formula, case, method, remark, thermochemical threshold energy at 0 K [eV]
C2H4⁺ + WOCl4 + 2e⁻ fragmentation channel of gas-phase WOCl4(C2H4) under electron impact, -, B2GP-PLYP-D3(BJ)//ωB97X-D3(BJ), not checked against measurements, 10.61
electron-induced heterolytic cleavage B(GeH3)Cl2 → B(GeH3)Cl⁺ + Cl⁻ in the gas phase, -, ωB97M-V//ωB97X-D3(BJ), not checked against measurements, 8.26
gas-phase electron-impact dissociative ionization e + MoF5(NCO) → MoF5⁺ + NCO + 2e, -, r²SCAN-D4//ωB97X-D3(BJ), not checked against measurements, 12.52
gas-phase ion-pair formation e⁻ + Hdmamp → (CH3)2NCH2C(CH3)2⁺ (rearranged) + OH⁻ + e⁻, parent molecule: 1-dimethylamino-2-methyl-2-propanol, ωB97M-V//ωB97X-D3(BJ), not checked against measurements, 7.74
the gas-phase dissociative ionization e⁻ + SiCl(OH) → SiCl + OH⁺ + 2 e⁻, -, B2GP-PLYP-D3(BJ)//ωB97X-D3(BJ), not checked against measurements, 18.19
IrO2H⁻ + H dissociation channel of electron attachment to an isolated IrO2H2 molecule, -, r²SCAN-D4//ωB97X-D3(BJ), not checked against measurements, 0.18
gas-phase ion-pair formation e⁻ + PMe2(NCO) → PMe2⁺ + NCO⁻ + e⁻, -, B2GP-PLYP-D3(BJ)//ωB97X-D3(BJ), not checked against measurements, 8.27
gas-phase ion-pair formation e⁻ + SiMe3(nBu) → SiMe3⁻ + nBu⁺ (rearranged) + e⁻, -, ωB97M-V//ωB97X-D3(BJ), not checked against measurements, 9.91
gas-phase dissociative ionization e⁻ + ZnCl(NMe2) → Zn(NMe2)⁺ + Cl + 2 e⁻, -, CCSD(T)//ωB97X-D3(BJ), not checked against measurements, 12.04
gas-phase dissociative electron attachment e⁻ + BCl2(dmp) → BCl2⁻ + dmp, dmp: 3-dimethylaminopropyl, r²SCAN-D4//ωB97X-D3(BJ), not checked against measurements, 3.85
dissociative electron attachment to gas-phase TaBr4 yielding Br⁻ and TaBr3, -, CCSD(T)//ωB97X-D3(BJ), not checked against measurements; a ground state's spin is unsure, 0.51
dissociative electron attachment to gas-phase B(O)H yielding O⁻ and BH, -, B2GP-PLYP-D3(BJ)//ωB97X-D3(BJ), not checked against measurements, 8.26
gas-phase dissociative ionization e⁻ + IrMe(CO)3 → IrMe(CO)2 + CO⁺ + 2 e⁻, -, ωB97M-V//ωB97X-D3(BJ), not checked against measurements, 16.03
gas-phase dissociative electron attachment e⁻ + Ga(acac)3 → Ga(acac)2 + acac⁻, acac: acetylacetonato, r²SCAN-D4//ωB97X-D3(BJ), not checked against measurements, 1.32
process SnClI3(g) + e⁻ → SnI3(g) + Cl⁺(g) + 2e⁻, -, B2GP-PLYP-D3(BJ)//ωB97X-D3(BJ), not checked against measurements, 16.21
dissociative ionization of gas-phase CoClBr2 by electron impact to give CoBr2⁺ + Cl + 2e⁻, -, r²SCAN-D4//ωB97X-D3(BJ), not checked against measurements; a ground state's spin is unsure, 12.13